| compound | space group | method | E_form [eV atom⁻¹] |
|---|---|---|---|
| AgFePdF6 | P312 | r2SCAN+U | -1.87 |
| Zn2PtY | Pmma | r²SCAN | -0.70 |
| FeSrF4 | I4/mcm | r2SCAN+U | -3.34 |
| BiAcRa2O6 | Fm-3m | r²SCAN | -2.49 |
| ordered InBr0.25Cl0.75 | R3 | r2SCAN+rVV10 | -0.91 |
| α-Gd2S3 | - | r²SCAN | -2.36 |
| BaZrF6 | Cmme | r2SCAN+rVV10 | -4.20 |
| CaBeO4H4 | Cc | r2SCAN+rVV10 | -1.91 |